DFT results

Al17Au18TlS36 (P-3m1, trigonal) by B3LYP -> cell volume per atom 20.7 Å^3/atom
diselenium hexasulfide (Se2S6) (Fddd, orthorhombic), As_Se center by the study of a defect (r2SCAN+rVV10, against HSE06's band edges) -> defect formation energy E_f (EF at midgap, most favorable chemical potentials) 1.09 eV
MnKSe2 (I-4m2, tetragonal), (211)-oriented surface by DFT (r2SCAN) -> surface energy per unit area 0.33 J m⁻²
YCrTeO6 (P-31c), (10-12) surface, on: cation by DFT (r2SCAN) -> adsorption energy E_ads of NH3 on a surface metal or metalloid cation -1.46 eV
lutetium tungstate (Lu2W3O12) (R-3c, rhombohedral) by DFT (r2SCAN) -> cell volume per atom 21.1 Å^3/atom
Lu7GeNb7WO32 (P2) by a fit to the RPA's screening (on r2SCAN's bands) -> inverse screening length μ 1.43 Å⁻¹
UYO4 (R-3m, rhombohedral) by DFT (r2SCAN) -> net spin moment 0.00 Bohr magnetons per atom
Al2CTe (I-42d, tetragonal) by DFT (r2SCAN) -> formation energy from the elements -0.26 eV/atom